We ran our DFT code (PBE) on Pt on 3-plane ZnS on Si(110) and found that its electron barrier height is 0.863 eV, its common logarithm of the midgap density of states (DOS) is 13.07 per eV and cm² and its work of separation W_sep is 0.930 J/m^2.
When LiOs (P-6m2) is calculated with DFT (PBE), the density is 11.85 g/cm^3, the E_compound − E_competing phases is 173 meV per atom, the E_coh is 4.84 eV per atom and the DOS at EF is 0.59 per eV per atom.
When the (001) surface of ZrGeSb (P4/nmm) is calculated with RPBE, the RPBE activation energy for H2 dissociation from the gas phase is 1.25 eV, the transition-state energy ETS for dissociative adsorption of H2 with the RPBE functional is 1.25 eV and the RPBE dissociative adsorption energy of H2 (adjacent fragments) is 0.26 eV.
When vacancy-ordered double perovskite K2TiCl6 (Fm-3m) is calculated with r2SCAN+rVV10, the maximum eigenvalue of the hole effective-mass tensor is 1.76 m0, the energy separation between the highest and second-highest valence bands at the VBM k-point is 0.00 eV, the closest approach in energy of the next band to the lowest conduction band in the vicinity of the CBM is 0.00 eV and the smallest energy separation to the next band among states near the valence band maximum is 0.00 eV.
We ran hybrid DFT (HSE06) on γ-caesium lead triiodide (Pnma) and found that its theoretical minimum direct energy gap is 2.32 eV.
When Si: silicon with 3 N added, in charge state −1, structure 81ddc7 is calculated with DFT (r2SCAN), the E_rel (start = 0) is -0.79 eV.
We ran DFT (r2SCAN) on Ru4SiP (P2_1/m) and found that its atomic volume is 13.2 Å^3/atom.
We ran DFT (r2SCAN) on dinickel silicide (Ni2Si) (P-62m) and found that its density is 7.51 g/cm^3, its E_coh is 5.17 eV per atom and its DOS at EF is 0.298 per eV per atom. In experiments on Ni2Si (Pnma), the density is 7.2 g/cm³ (290 K).
When TbNiSb2 (P4/nmm) is calculated with DFT (r2SCAN), the density is 8.59 g/cm^3, the E_compound − E_competing phases is 61 meV per atom and the DOS at EF is 0.57 per eV per atom.
When Sc2Ru (I4/mcm) (nonmagnetic calculation) is calculated with DFT (PBE), the atomic volume is 20.0 Å^3/atom.
When F (CN = 3) neighboring Sn in a polar HfO2 host with Δμ(O) set to −2 eV is calculated with VASP (HSE06 single points, Freysoldt), the optical ionisation energy of the first captured electron is 3.14 eV and the Eb is -0.149 eV.
We ran r2SCAN+rVV10 on rubidium germanium triiodide (RbGeI3) (Cc) and found that its density is 4.37 g/cm^3 and its E_coh is 2.72 eV per atom.
When the (100) surface of CoSbSe (P21/c) (no spin) is calculated with r2SCAN+rVV10, the ionization potential (IP) is 4.85 eV.
We ran LDA against the same mixture on LaIrSb (Pnma) (compare: mixture) and found that its LDA energy relative to the mixture of competing phases is 8 meV per atom.
We ran DFT (PBE) on TbRu2P2 (I4/mmm) (remark: 4f moments left out) and found that its net magnetic moment μ is 0.00 Bohr magnetons per atom.
When SiH2(NMe2)(NEt2), 120 °C is calculated with B3LYP-D3(BJ) energies with OrbMol vibrations in transition-state theory, the log10 of the oxide selectivity is 10.0.
We ran PET-MAD, on a structure that it relaxed and DFT didn't on a (1 1 1)-oriented Nd2NiGe3 surface (Pmm2) and found that its ΔE_ads of H* (MLFF energy, MLFF-optimised geometry) is -1.04 eV and its E_ads(CH3) from MLIP relaxation is -0.43 eV.
We ran VASP (PBEsol) on CdTe with 8% MgTe, doped with 10^17 cm⁻³ Ag, grown at 800 °C with anion share 0.65 and found that its log₁₀(p/cm⁻³) is 17.18, its acceptor ionisation energy is 0.0725 eV, its log10 of the solubility limit in cm⁻³ is 19.84 and its supersaturation in energy terms is -0.781 eV.
We ran r2SCAN+rVV10 on Cu2BeI4 (I4_1/a) and found that its enthalpy of formation is -0.27 eV per atom.
When 2% tensile-strained CH3/Si2/Br with a sheet electron concentration ns = 20×10¹² cm⁻² is calculated with our DFT code (LDA, rigid bands), the bandgap Stark shift is -38 meV, the Vg is 2.96 V and the t_CET is 1.63 nm.
We ran DFT (r2SCAN) on LaRhAs (P6_3/mmc) and found that its net magnetic moment μ is 0.00 Bohr magnetons per atom.
We ran DFT (r2SCAN) on Hf4N5 (I4/m) and found that its average surface energy of the equilibrium crystal shape is 1.43 J/m^2, its Wulff area ratio A_{hkl}/A_total for the dominant form is 61 %, its degree of flatness of the equilibrium particle shape is 1, its elongation ratio of the Wulff shape is 1.01, its equilibrium morphology sphericity is 0.83 and its E_f of a 5 nm nanoparticle is -1.693 eV per atom.
When Pb3ZnSnGe4O14 (C2) is calculated with DFT (r2SCAN), the density is 6.74 g/cm^3, the E_compound − E_competing phases is 29 meV per atom and the E_coh is 4.65 eV per atom.
When MgO2 (Pa-3) is calculated with DFT (r2SCAN), the enthalpy of formation is -1.87 eV per atom. As measured, it has a formation enthalpy of -622 kJ/mol (298 K).